Simulation summary

compound & space group & functional & remark & excess enthalpy over a mechanical mixture of Cm In2GaAlAs4 and Cm In2GaAlP4 [meV per atom] \\
\hline
In2GaAlAsP3 & Cm & r2SCAN meta-GGA & doubtful: it includes the strain energy of another functional's geometry & 1.354 \\